DFT results

At the r²SCAN level, ordered Cd0.8Zn0.2Se [R-3m] (in the Mg4ZnSe5 lattice) shows an average DOS within approximately ±0.2 eV of the Fermi level of 0.186 states/eV per atom.
At the r²SCAN level, BiYZr [I4/mmm] shows an average DOS within approximately ±0.2 eV of the Fermi level of 0.977 states/eV per atom.